Within G0W0@HSE06, delafossite AgCrO2 (start: HSE06) is found to have a G₀W₀(HSE06) fundamental gap of 3.43 eV, a smallest same-spin direct gap from G0W0 on top of HSE06 of 3.85 eV, a CBM exchange splitting (G0W0, HSE06 starting point) of 0.00 eV and a VBM spin splitting (G0W0, HSE06 starting point) of 0.00 eV. As measured, it has a band gap of 1.68 eV. Within G0W0@HSE06, FeCrF6 (R-3) (start: HSE06) is found to have a G₀W₀(HSE06) fundamental gap of 5.99 eV, a smallest same-spin direct gap from G0W0 on top of HSE06 of 6.00 eV, a CBM exchange splitting (G0W0, HSE06 starting point) of 2.39 eV and a VBM spin splitting (G0W0, HSE06 starting point) of 1.68 eV. O4 Sb1 V1 (I4_1md) (start: HSE06) was studied in G0W0@HSE06, where its G₀W₀(HSE06) fundamental gap equals 2.17 eV, its smallest same-spin direct gap from G0W0 on top of HSE06 equals 2.77 eV, its CBM exchange splitting (G0W0, HSE06 starting point) equals 0.27 eV and its VBM spin splitting (G0W0, HSE06 starting point) equals 2.13 eV. Fe1 O3 V1 (R-3) (start: HSE06) was studied in G0W0@HSE06, where its G₀W₀(HSE06) fundamental gap equals 1.67 eV, its smallest same-spin direct gap from G0W0 on top of HSE06 equals 1.85 eV, its CBM exchange splitting (G0W0, HSE06 starting point) equals 1.79 eV and its VBM spin splitting (G0W0, HSE06 starting point) equals 2.06 eV. Within G0W0@HSE06, Mg4Mn2GeO8 (I4/mmm) (start: HSE06) is found to have a G₀W₀(HSE06) fundamental gap of 4.30 eV, a smallest same-spin direct gap from G0W0 on top of HSE06 of 4.53 eV, a CBM exchange splitting (G0W0, HSE06 starting point) of 0.00 eV and a VBM spin splitting (G0W0, HSE06 starting point) of 0.00 eV. La2 Mn2 O3 S2 (I4/mmm) (start: HSE06) was studied in G0W0@HSE06, where its G₀W₀(HSE06) fundamental gap equals 3.26 eV, its smallest same-spin direct gap from G0W0 on top of HSE06 equals 3.70 eV, its CBM exchange splitting (G0W0, HSE06 starting point) equals 0.00 eV and its VBM spin splitting (G0W0, HSE06 starting point) equals 0.00 eV. Within G0W0@HSE06, CrF2 (Immm) (start: HSE06) is found to have a G₀W₀(HSE06) fundamental gap of 6.41 eV, a smallest same-spin direct gap from G0W0 on top of HSE06 of 6.47 eV, a CBM exchange splitting (G0W0, HSE06 starting point) of 0.00 eV and a VBM spin splitting (G0W0, HSE06 starting point) of 0.00 eV. MnF (R-3m) (start: HSE06) was studied in G0W0@HSE06, where its G₀W₀(HSE06) fundamental gap equals 1.97 eV, its smallest same-spin direct gap from G0W0 on top of HSE06 equals 2.72 eV, its CBM exchange splitting (G0W0, HSE06 starting point) equals 0.00 eV and its VBM spin splitting (G0W0, HSE06 starting point) equals 0.00 eV.